DFT results

r²SCAN + T-matrix and Boltzmann transport predicts that a vanadium atom occupying a gallium lattice site in rhombohedral ZnInGaO4 (R3m, no. 160) (ordered model, charge +2, no free-carrier scattering, 1e20 defects/cm³) (remark: this method missed its lab check on dopants that give free carriers; the defect's scattering is probably a little low; the real, disordered material conducts heat much less well) has a lattice thermal conductivity at 300 K (perpendicular to c) of 24.6 W/(m K) and a lattice thermal conductivity at 300 K (along c) of 18.7 W/(m K).

r²SCAN on HSE06 geometries predicts that B on C's site next to B on C's site in 4H-SiC (P63mc) (4H polytype, charge -1, spin 1/2, on the quasi-cubic site of C and the quasi-cubic site of C, about Cs symmetry, nucleus: Si with 3 C at 1.89 to 1.90 Å and 1 B at 1.92 Å, 1.92 Å from the atom with the most spin, mean of 2 alike) (remark: the isotropic part lacks core polarization) has an isotropic ²⁹Si hyperfine coupling a of 14.5 MHz and an axial ²⁹Si hyperfine coupling b (A∥ = a + 2b) of 0.54 MHz.

transition-state theory on r²SCAN+rVV10 predicts that the reaction O-H* + Ru(tmm)(CO)3 → O-Ru(CO)3(tmm·H)* (Ru(tmm)(CO)3 = tricarbonyl(trimethylenemethane)ruthenium) at a full inhibitor layer of butyl(dimethylamino)dimethylsilane (bound by SiMe2(nBu)(NMe2) + H* → SiC6H15* + C2H7N; 2.1 per nm²), less one molecule per cell, on amorphous SiO2 with 4.1 OH per nm² (1.45 nm² cell, gas at 10 Pa) (remark: not checked against measurements; from a constrained structure, not a true saddle; one patch of a glass that a learned potential made; the product can fall back, so it assumes a further step that takes 1 s; the slab has a lower form; with estimated vibrations) has a log10 of the net rate per site in s⁻¹, ignoring competing reactions (150 °C) of -9.2, a log10 of the net rate per site in s⁻¹, ignoring competing reactions (250 °C) of -9.2 and a log10 of the net rate per site in s⁻¹, ignoring competing reactions (350 °C) of -10.0.

transition-state theory on rev-vdW-DF2//r²SCAN+rVV10 predicts that the reaction MoO2Cl2 → MoO2Cl* + Cl* at a full inhibitor layer of ethanol (bound by EtOH → C2H5O* + H*; 5.1 per nm²), less one molecule per cell, on clean (001) surface of C54-TiSi2 (1.57 nm² cell, gas at 10 Pa) (remark: not checked against measurements; an unconfirmed saddle; other bonds change too; the inhibitors move aside, over an unknown barrier; the slab has a lower form; with estimated vibrations) has a Arrhenius activation energy of the reaction from the adsorbed state (400 °C) of 0.64 eV, a log10 of the rate constant of the reaction from the adsorbed state in s⁻¹ (400 °C) of 8.4, a log10 of the reverse rate constant in s⁻¹ (400 °C) of 3.6 and a log10 of the forward rate per site in s⁻¹, ignoring the reverse reaction (400 °C) of 4.1.

HSE gives Ga-site Sn with added H close to the a-Al2O3/a-InGaZnO4 interface (2.5 Å into the amorphous InGaZnO4 from interface 1) (remark: one site in one model; includes a wider rearrangement of the stack; not checked against measurements) a passivation reaction energy (negative if exothermic) exchanging atoms with H2 molecules (Fermi level at mid-gap of amorphous InGaZnO4) of -1.97 eV.

r²SCAN gives a freestanding (111) thin film (t = 3.11 nm) of cubic Ir (Fm-3m, no. 225) (14 atomic layers, with 7.8 H atoms/nm² adsorbed in an ordered layer on the top face, 300 K, current along [10-1], by projection on atomic spheres) a share of the ballistic conductance (layer 12 from the top) of 6.5 %, a share of the ballistic conductance (layer 13 from the top) of 7.9 % and a share of the ballistic conductance (layer 14 from the top) of 9.3 %.

r²SCAN+rVV10 gives one He atom in a-ZrO2 (at one cell's lowest site, centred 2.34 Å from the nearest atom of the undisturbed glass, closest contact He to O 2.43 Å) (remark: not checked against measurements; a learned potential made the glass) a solution energy (from the free gas, negative if bound) of 0.20 eV and a zero-point correction to the solution energy of 0.05 eV.

ωB97M-V/SMD//B3LYP-D4 predicts that the aqueous cleavage of the Si-N bond of SiH(NH2)2-NHSiH3 (a cluster model of hydrogen-rich nitride or polysilazane) by F⁻ (3 further explicit waters, etchant at 1 mol/L, associative path) (remark: this method missed its lab check) has an electronic energy of the reactant complex relative to the separated reactants of -44.5 kJ/mol, an electronic energy of the first transition state relative to the separated reactants (Si-F forms) of -16.9 kJ/mol, an electronic energy of the first intermediate relative to the separated reactants (adduct) of -47.3 kJ/mol, an electronic energy of the second transition state relative to the separated reactants (H transfer) of -1.5 kJ/mol, an electronic energy of the second intermediate relative to the separated reactants (adduct) of -12.7 kJ/mol and an electronic energy of the third transition state relative to the separated reactants (Si-N breaks) of 7.4 kJ/mol.